DFT results

## BaSr3Li3AgAs4 (space group Cm)
MS1 results
remark: doubtful: it includes the strain energy of another functional's geometry
ΔH_mix relative to Ba₄Li₃AgAs₄ (Imm2) and Sr₄Li₃AgAs₄ (Imm2): 3.739 meV per atom

## MgP₃ (space group R3̄m, no. 166)
DFT (PBEsol) results
formation energy per atom: -0.18 eV/atom

## ramsdellite-type titania, at 20 GPa
DFT (PBEsol) results
lowest Γ-point phonon frequency excluding acoustic modes (imaginary reported as negative): 148.8 1/cm

## ordered VCoSi₀.₅Ge₀.₅ (space group P4̄m2, no. 115)
RPA@r2SCAN results
ΔH_mix relative to VCoGe (F4̄3m) and VCoSi (F4̄3m): -0.038 meV per atom

## Zr₂Ir (space group I4/mcm, no. 140)
DFT (PBEsol) results
formation energy per atom: -0.66 eV/atom

## Pb₃CdSn₂Te₆ (space group Amm2, no. 38)
vdW-DF3-opt1 results
average volume per atom: 31.9 A^3/atom

## TiRhNi₂ (space group I4/mmm, no. 139)
DFT-LDA results
net spin moment: 0.04 Bohr magnetons per atom

## LiRuSb2O6 (space group R3)
DFT-LDA results
remark: doubtful: it relaxed to a cell whose proportions differ from the given one's by over 8%
calculated E_gap: 0.00 eV

## Nb₄WCr (space group P4/mmm, no. 123)
DFT (PBEsol) results
remark: without LO-TO splitting
highest optical phonon frequency at Γ: 260 1/cm

## Ti₃MoAl₂ (space group P3̄m1, no. 164)
LDA (VWN) results
calculated E_gap: 0.00 eV

## ordered Zr₀.₅Ti₀.₅Se₁.₅S₁.₅ (space group Pm, no. 6)
HSE06+D3(BJ) results
formation energy per atom: -1.25 eV/atom

## HfV₂Pd₂ (space group Cmcm, no. 63)
MACE-MPA-0 (machine-learned potential) results
bulk modulus K: 135 GPa

## MgTiFe₄ (space group F4̄3m, no. 216)
DFT (r2SCAN) results
remark: doubtful
average volume per atom: 13.6 A^3/atom

## InNiSe2 (space group P-6m2)
hybrid DFT (HSE06) results
highest zone-center phonon frequency of the computed cell: 230.6 1/cm

## chalcostibite CuSbS2 (space group Pnma), +2.4% uniaxial strain along [100]
hybrid DFT (HSE06) results
lowest Γ-point phonon frequency excluding acoustic modes (imaginary reported as negative): 35.53 1/cm

## LiCaYF₆ (space group P3, no. 143)
PET-MAD-S 1.6 (machine-learned potential) results
formation energy per atom: -4.13 eV/atom